Q: What does r2SCAN+rVV10 give for perovskite-type CaTiO3 incorporating 1 Ga on the Ti sublattice and 1 H in the interstices per 8 formula units (lowest-energy configuration found, zero stress, space group P1) (remark: not checked against measurements)?
A: The maximum oxygen offset with respect to its site in the ideal structure is 0.53 Å, the average bond length d_av of H is 0.974 Å, the d_min of H bonds is 0.974 Å and the ECN of H is 1.

Q: What does r2SCAN+rVV10 give for a perovskite cell of 8 CaTiO3 units with 1 of its titanium atoms replaced by zirconium (fully relaxed, space group P1) (remark: not checked against measurements)?
A: The maximum oxygen offset with respect to its site in the ideal structure is 0.55 Å.

Q: What does r2SCAN+rVV10 give for perovskite-phase SrTiO3 with 2 yttrium substituted for strontium and 1 strontium vacancy for every 4 formula units (most stable configuration found, stress-free, Pm symmetry) (remark: not checked against measurements)?
A: The maximum oxygen offset with respect to its site in the ideal structure is 0.56 Å.

Task: estimate the r2SCAN+rVV10 result for rutile TiO2 with 1 Gd for Ti and 1 Ta for Ti in 8 formula units (lowest arrangement found, stress-free, space group P1) (remark: not checked against measurements).
Answer: maximum oxygen offset with respect to its site in the ideal structure 0.35 Å